compound  symmetry  case  experiment  method  remark  result
Hf3VAl2C2  P3m1  (11-20) surface, 7.9 Å film  -  r2SCAN  doubtful  electronic density of states near the Fermi level (within about 0.2 eV) 0.463 states/eV per atom; spin polarisation in the vicinity of the Fermi level 2.43 %; max. atomic spin moment ms 1.329 Bohr magnetons
RuAgCuO4  Imma  neutral Ag vacancy, 28-atom cell  -  SCAN+rVV10  -  electronic density of states near the Fermi level (within about 0.4 eV) 0.353 states/eV per atom; spin polarisation in the vicinity of the Fermi level 11.27 %; total magnetic moment per cell 7.836 Bohr magnetons; max. atomic spin moment ms 1.779 Bohr magnetons
Ru2CsAs2  I4/mmm  (101) facet, thickness t = 3.9 Å  -  r2SCAN  -  work function Φ 4.1 eV
GaLuO3  R-3c  -  -  PBEsol  -  onset of the high-absorption region (α ≥ 10/μm) 5.068 eV; 589 nm reflectivity 14.62 %; 589 nm refractive index 2.238; extinction coefficient at 589 nm 0.000; 193 nm refractive index 3.095; extinction coefficient at 193 nm 0.958
B5N2P2As  I-4m2  substitutional Al on the B site (Al_B) (next to 2 N), 1 in every 25 substituted  -  rev-vdW-DF2  doubtful: it includes the strain energy of another functional's geometry  ΔE_sub -0.2 eV
Ni2PtTe3SeS2  P1  -  -  r²SCAN+rVV10  -  avg. distance from S to its 3 NNs 2.383 Å
zincblende zinc telluride  -  substitutional Ir on the Zn site (Ir_Zn), 1 in every 16 substituted  undoped ZnTe (cubic, F-43m): band gap = 2.26 eV (300 K)  HSE06  -  theoretical largest gap near EF 1.112 eV; theoretical HOMO-LUMO gap 1.112 eV; total magnetic moment per cell 3 Bohr magnetons; max. atomic spin moment ms 1.566 Bohr magnetons
Bi3CuLa5  P63/mcm  substitutional Ag on the Cu site (Ag_Cu), 1 in every 4 substituted  -  r²SCAN+rVV10  -  ΔE_sub -0.3 eV